GGA-PBEsol run on beta-HGaO2 finished: θD from elastic constants = 724.8 K